compound, symmetry, system, theory, remark, isotropic ⁷³Ge hyperfine coupling a [MHz], axial ⁷³Ge hyperfine coupling b (A∥ = a + 2b) [MHz]
diamond-cubic Ge, Fd-3m, "vacancy of Ge next to interstitial H, at the measured lattice, charge 0, spin 1/2, about Cs symmetry, nucleus: Ge with 4 Ge at 2.45 to 2.48 Å, 2.48 Å from the atom with the most spin, mean of 2 alike", DD-PBE0 on HSE06 geometries, "probably depends on the cell's size; sensitive to the k-mesh; rough, as it's sensitive to the k-mesh; the isotropic part lacks core polarization", -6.58, -2.09
rutile germanium dioxide, P42/mnm, "substitutional aluminum impurity at the germanium site next to an oxygen monovacancy, charge 0, spin 1/2, about C2v symmetry, nucleus: Ge with 5 O at 1.83 to 1.90 Å, with the most spin, mean of 2 alike", HSE06, this charge is never the stable one; the isotropic part lacks core polarization, -213, -7.08